DFT results

When diffusion of the pair of substitutional Cl and a vacancy on Al sites in bulk CsCl-type RhAl is calculated with r²SCAN (remark: not checked against measurements), the migration energy barrier is 2.28 eV.
When Os diffusion via vacancies in ruthenium aluminide (Pm-3m, cubic) (Al-site substitutional–vacancy pair, vacancy also on the Al site) is calculated with PBEsol on r2SCAN geometries (remark: not checked against measurements; an upper bound; a lower path may be missing; activation energies built on it missed their lab check), the 3D migration barrier is 4.55 eV and the highest transition-state energy among the impurity hops, referenced to the ground-state impurity–vacancy complex is 2.55 eV.
We ran HSE06 on interstitial As diffusion in cubic scandium oxide (path: the lowest for long-range travel, charge -1) (remark: not checked against measurements) and found that its Em is 1.21 eV, its ΔVm (> 0 if the migration barrier rises under compression) is 3.9 Å^3, its dE_m/dε for in-plane biaxial strain, (001) plane (ε > 0 in tension, min. over orientations) is -202 meV/%, its highest slope of migration energy vs. tensile biaxial strain in the (001) plane among hop orientations is 31 meV/%, its min. dE_m/dε over orientations (uniaxial stress ∥ [110], tensile ε > 0) is -111 meV/% and its largest (most positive) strain coefficient of the migration energy among orientations, under uniaxial tension along [110] is 50 meV/%.
When interstitial vanadium diffusion in Ti2AlN (titanium aluminum nitride) (P63/mmc, hexagonal) is calculated with RPBE on r2SCAN geometries (remark: not checked against measurements), the migration barrier within the (001) plane is 0.37 eV, the upper bound on the migration barrier for three-dimensional diffusion is 5.19 eV and the highest saddle-point energy along the V diffusion path relative to bulk V is 3.47 eV.
When Cd diffusion via vacancies in titanium diboride (P6/mmm, hexagonal) (Ti-site substitutional–vacancy pair, vacancy also on the Ti site) is calculated with optB86b-vdW on r2SCAN geometries (remark: not checked against measurements; activation energies built on it missed their lab check), the migration barrier within the (001) plane is 5.36 eV, the upper bound on the migration barrier for three-dimensional diffusion is 8.64 eV and the highest transition-state energy among the impurity hops, referenced to the ground-state impurity–vacancy complex is 1.10 eV.
We ran r²SCAN on Sb diffusion via vacancies in Ni2Al3 intermetallic (P-3m1, trigonal) (from substitutional Sb on the Ni sublattice plus an Ni vacancy, the most stable pair having Sb on an Al site) (remark: not checked against measurements; an upper bound; activation energies built on it missed their lab check) and found that its migration barrier within the (001) plane is 2.84 eV, its upper bound on the migration barrier for three-dimensional diffusion is 3.07 eV and its highest transition-state energy among the impurity hops, referenced to the ground-state impurity–vacancy complex is 2.34 eV.
We ran PBEsol on V migration by the interstitial mechanism in zinc-blende SiGe (F-43m) (an ordered alloy, path: the lowest for long-range travel, charge 0) (remark: a change of spin could lower the barrier; not checked against measurements) and found that its Em is 1.54 eV, its ΔVm (> 0 if the migration barrier rises under compression) is 13.0 Å^3, its dE_m/dε for in-plane biaxial strain, (001) plane (ε > 0 in tension, min. over orientations) is -87 meV/%, its highest slope of migration energy vs. tensile biaxial strain in the (001) plane among hop orientations is -75 meV/%, its min. dE_m/dε over orientations (uniaxial stress ∥ [110], tensile ε > 0) is -55 meV/% and its largest (most positive) strain coefficient of the migration energy among orientations, under uniaxial tension along [110] is -25 meV/%.
We ran PBEsol on r2SCAN geometries on Be diffusion via vacancies in titanium carbide (Fm-3m, cubic) (Ti-site substitutional–vacancy pair, vacancy also on the Ti site) (remark: not checked against measurements; a lower path may be missing; may be too low, as another hop didn't converge; activation energies built on it missed their lab check) and found that its 3D migration barrier is 4.80 eV and its highest transition-state energy among the impurity hops, referenced to the ground-state impurity–vacancy complex is 3.23 eV.
When diffusion of the pair of substitutional S and a vacancy on Al sites along the (211) twin boundary in θ-CuAl2 is calculated with RPBE (remark: not checked against measurements; a lower path may exist), the barrier height for diffusive migration along [01-1] is 0.71 eV, the Em (in-plane, ⊥ [01-1]) is 0.71 eV, the excess migration barrier over bulk for the easiest direction is -0.09 eV and the migration barrier in the easiest direction minus the bulk's, plus the segregation energy is -0.60 eV.
We ran PBEsol on adsorbed atomic W on the Si-terminated surface of (101)-oriented C11b WSi2 (most stable bulk-truncated termination) (remark: the same calculation in r2SCAN missed its lab check on pure metals' adatoms; this ideal face wouldn't be stable in equilibrium) and found that its Em∥, migration barrier in the [010] direction is 0.94 eV.